{"compound": "Zr3CAs", "space_group": "Cmcm", "system": "(110) surface, 13.3 Å film", "method": "HSE06 hybrid DFT", "vacuum work function [eV]": 3.44}
{"compound": "Co2B", "space_group": "I4/mcm", "system": "(100) surface, 9.8 Å film", "method": "DFT (PBEsol)", "vacuum work function [eV]": 4.26}
{"compound": "Cu3Sn", "space_group": "I4/mmm", "system": "(100) surface, 9.6 Å film", "method": "r2SCAN meta-GGA", "vacuum work function [eV]": 4.55}
{"compound": "InAu2Ni", "system": "(100)-oriented film, about 8 Å thick ({110} on the underlying tetragonal axes), with Ag for the outermost In", "method": "vdW-DF-C09", "vacuum work function [eV]": 4.77}
{"compound": "Cu2Pd6Ge", "space_group": "C2/m", "system": "(001) surface, 15.4 Å film", "method": "DFT (PBEsol)", "vacuum work function [eV]": 4.63}
{"compound": "LiYCu2P2", "space_group": "P-3m1", "system": "(10-10) surface, 6.8 Å film", "method": "optB88-vdW", "vacuum work function [eV]": 4.40}
{"compound": "TiIrZnGa", "space_group": "F-43m", "system": "(110) surface, 12.9 Å film", "method": "HSE06 hybrid DFT", "remark": "doubtful", "vacuum work function [eV]": 4.59}
{"compound": "Al3NiRu2", "space_group": "P4/mmm", "system": "(101) surface, 8.4 Å film", "method": "HSE06 hybrid DFT", "vacuum work function [eV]": 3.90}